r2SCAN run on Hf₂IrMn (space group Fm3̄m) finished: magnetization M = 0.00 μ_B/atom
r2SCAN run on Ta₃Ti (space group Fm3̄m) finished: magnetization M = 0.29 μ_B/atom
PBEsol run on LiCr2B6 (space group P6/mmm) finished: magnetization M = 0.00 μ_B/atom
r2SCAN run on LuHfN2 (space group I41/amd) finished: magnetization M = 0.00 μ_B/atom